aqueous-phase [Co(C3H2O4)(OH)(H2O)3], octahedral, singlet, ligand bound by 2 carboxyl O; ligand, in any protonation state: malonate; ωB97M-V/SMD//B3LYP-D4 with no outer waters; WBI of the Co–O bond to the ligand's carboxyl group 0.44; bond order between cobalt and coordinated OH⁻ from Wiberg analysis 0.59; Co–Ow Wiberg bond index (min) 0.22; largest Co–O(water) Wiberg bond index 0.27